Within r2SCAN, Si on In's site next to a vacancy of P in zinc-blende InP (F-43m) (charge 0, Cs symmetry, local vibrational mode: the 3rd highest of 6) (remark: may lie within the host's longitudinal optical band) is found to have a kinetic energy distribution (KED) fraction for one phosphorus atom 2.38 Å from the defect's silicon of 0.27, a proportion of the vibrational mode's kinetic energy localised on the silicon of the defect of 0.21, a kinetic energy fraction of the mode localized on the larger contributor of the 2 P neighbors at 2.36 Å from the defect Si of 0.14, a kinetic energy fraction of the mode localized on the smaller contributor of the 2 P neighbors at 2.36 Å from the defect Si of 0.13 and an angle between ⟨110⟩ and the displacement of the defect Si atom of 14 deg.
Within r2SCAN, a pair made of a hydrogen interstitial defect and a hydrogen interstitial defect (H_i–H_i) in α-quartz germania (P3121) (charge 0, C2 symmetry, local vibrational mode: the 5th highest of 5, a hindered rotation of H2, far from harmonic, in a phonon gap) is found to have a fractional contribution of one of the defect's two hydrogen atoms to the kinetic energy of the mode of 0.36, a proportion of the vibrational mode's kinetic energy carried by the other atom of the defect's H pair of 0.30, a fraction of the mode's kinetic energy on a nearby O atom of 0.07 and an angle between the c axis and the displacement of one of the two H atoms in the defect of 33 deg.
Within r2SCAN, a pair made of the oxygen self-interstitial and the oxygen self-interstitial (O_i–O_i) in C-type yttria (charge 0, C1 symmetry, local vibrational mode: the 2nd highest of 2, mainly a stretch of O-O) is found to have a normalised kinetic energy distribution (KED) weight in the mode for a neighbouring O atom 1.48 Å away from the defect's O of 0.54, a squared mass-weighted eigenvector weight on the defect's O having the longer O-O nearest-neighbor distance of 0.45 and a tilt of the atomic motion from a ⟨110⟩ direction for the defect's O with the larger nearest-O distance of 4 deg.
A pair made of a silicon atom occupying a hafnium lattice site and a strontium atom occupying a hafnium lattice site (Si_Hf–Sr_Hf) in ferroelectric orthorhombic hafnia (charge -2, C1 symmetry, local vibrational mode: the 3rd highest of 3, mainly a stretch of O-Si) was studied in r2SCAN (remark: may lie within the host's longitudinal optical band), where its fractional contribution to the kinetic energy of the mode from one oxygen atom located 1.68 Å from the defect silicon equals 0.53, its proportion of the vibrational mode's kinetic energy localised on the silicon of the defect equals 0.23, its fractional contribution to the kinetic energy of the mode from one oxygen atom located 1.66 Å from the defect silicon equals 0.06 and its fractional contribution to the kinetic energy of the mode from one oxygen atom located 1.72 Å from the defect silicon equals 0.02.